{"compound": "half-Heusler LiCdAs", "space_group": "F-43m", "method": "r²SCAN + SOC", "valence split off energy [eV]": 0.26, "valence spin splitting [meV]": 0.00, "conduction spin splitting [meV]": 0.00}
{"compound": "Ca3AsBr3", "space_group": "Pm-3m", "method": "r²SCAN + SOC", "valence split off energy [eV]": 0.23, "valence spin splitting [meV]": 0.00, "valence spin splitting coefficient α [eV Å]": 0.00, "conduction split off energy [eV]": 0.00, "conduction spin splitting [meV]": 0.00}